Cu₆Sn₅ (C2/c), η′-phase structure, axes b < c < a, β = 98°, in shear on (110) along [1-10], other stresses relaxed | r²SCAN | strain energy (at 19.2% shear strain) 73.7 meV/atom | strain energy (at 21% shear strain) 83.5 meV/atom
hafnium carbide (Fm3̄m), [110] tensile deformation with full transverse and shear relaxation | r²SCAN | strain energy (at 15% tensile strain) 312.3 meV/atom
zirconium carbide (Fm3̄m), pure shear stress on the (001) plane in the [110] direction | r²SCAN | strain energy (at 21% shear strain) 273.3 meV/atom | strain energy (at 24.5% shear strain) 356.6 meV/atom | strain energy (at 28% shear strain) 441.0 meV/atom | strain energy (at 31.5% shear strain) 522.4 meV/atom
aluminum nitride (F4̄3m), pure shear stress on the (111) plane in the [112̄] direction | r²SCAN | strain energy (at 21% shear strain) 92.2 meV/atom | strain energy (at 24.5% shear strain) 118.4 meV/atom | strain energy (at 28% shear strain) 146.2 meV/atom | strain energy (at 31.5% shear strain) 175.5 meV/atom | strain energy (at 35% shear strain) 205.8 meV/atom | strain energy (at 38.5% shear strain) 235.7 meV/atom
vanadium disilicide (P6₂22), C40 phase, pure shear stress on the (0001) plane in the [011̄0] direction | r²SCAN | strain energy (at 1.4% shear strain) 1.1 meV/atom | strain energy (at 3.5% shear strain) 7.0 meV/atom | strain energy (at 7% shear strain) 27.7 meV/atom | strain energy (at 10.5% shear strain) 61.9 meV/atom | strain energy (at 14% shear strain) 108.6 meV/atom | strain energy (at 17.5% shear strain) 166.1 meV/atom
Ru (P63/mmc), ordered alloy with Ni on 1 of 16 Ru sites, neutral Ru15Ni cell of symmetry P-6m2, in tension along [0001], other stresses relaxed | r²SCAN (remark: run without spin, though a magnetic state lies lower at the highest stress) | strain energy (at 10.8% tensile strain) 207.0 meV/atom | strain energy (at 12.5% tensile strain) 256.9 meV/atom | strain energy (at 15% tensile strain) 329.0 meV/atom
Sb2Te3 (R-3m), tetradymite structure, in tension along [2-1-10], other stresses relaxed | r²SCAN+rVV10 | strain energy (at 1% tensile strain) 0.6 meV/atom | strain energy (at 2.5% tensile strain) 3.5 meV/atom | strain energy (at 5% tensile strain) 13.2 meV/atom
silica (P4₁2₁2), tetragonal α-cristobalite, [010] shear on (001) planes, relaxed in all other stresses | r²SCAN (remark: past the peak, where the crystal may have given way) | strain energy (at 7% shear strain) 4.4 meV/atom
AlMo₃ (Pm3̄n), Cr₃Si-type phase, stretched in the [100] direction under uniaxial stress conditions | r²SCAN (remark: past the first instability in r2SCAN) | strain energy (at 35% tensile strain) 991.6 meV/atom
RhSi (P213), B20 structure, in tension along [111], other stresses relaxed | r²SCAN | strain energy (at 15% tensile strain) 152.8 meV/atom | strain energy (at 17.5% tensile strain) 188.3 meV/atom | strain energy (at 20% tensile strain) 223.7 meV/atom | strain energy (at 22.5% tensile strain) 258.6 meV/atom | strain energy (at 25% tensile strain) 292.5 meV/atom
tungsten carbide (P6̄m2), WC-type phase, stretched in the [0001] direction under uniaxial stress conditions | r²SCAN (remark: past the first instability in r2SCAN) | strain energy (at 15% tensile strain) 512.2 meV/atom | strain energy (at 17.5% tensile strain) 663.8 meV/atom | strain energy (at 20% tensile strain) 824.7 meV/atom | strain energy (at 22.5% tensile strain) 991.0 meV/atom | strain energy (at 25% tensile strain) 1159.3 meV/atom | strain energy (at 27.5% tensile strain) 1327.6 meV/atom
equiatomic iron-cobalt (Pm3̄m), [111] tensile deformation with full transverse and shear relaxation | GGA-PBEsol (remark: past the first instability in PBEsol) | strain energy (at 35% tensile strain) 543.1 meV/atom
cobalt (P6₃/mmc), pure shear stress on the (101̄0) plane in the [0001] direction | GGA-PBEsol | strain energy (at 10.9% shear strain) 37.8 meV/atom | strain energy (at 11.4% shear strain) 40.0 meV/atom | strain energy (at 12.2% shear strain) 44.2 meV/atom | strain energy (at 14% shear strain) 50.3 meV/atom
tungsten (Im3̄m), ordered substitutional alloy with In occupying 1/16 of the W sites, charge-neutral W₁₅In cell with Pm-3m symmetry, uniaxial tensile loading along [100], all other stress components relaxed to zero | r²SCAN | strain energy (at 1% tensile strain) 1.8 meV/atom | strain energy (at 2.5% tensile strain) 11.1 meV/atom | strain energy (at 5% tensile strain) 41.2 meV/atom | strain energy (at 7.5% tensile strain) 85.3 meV/atom | strain energy (at 10% tensile strain) 137.2 meV/atom | strain energy (at 12.5% tensile strain) 192.3 meV/atom
chromium disilicide (P6₂22), C40 crystal, stretched in the [101̄0] direction, cell otherwise free to relax | r²SCAN | strain energy (at 1% tensile strain) 1.5 meV/atom | strain energy (at 2.5% tensile strain) 8.7 meV/atom | strain energy (at 5% tensile strain) 31.8 meV/atom | strain energy (at 7.5% tensile strain) 65.2 meV/atom | strain energy (at 10% tensile strain) 105.8 meV/atom | strain energy (at 12.5% tensile strain) 150.7 meV/atom
ZrN (Fm-3m), in uniaxial strain normal to (100), lateral lattice held | r²SCAN | strain energy (at 1.2% tensile strain) 2.8 meV/atom | strain energy (at 3% tensile strain) 16.3 meV/atom | strain energy (at 6% tensile strain) 58.6 meV/atom | strain energy (at 9% tensile strain) 118.3 meV/atom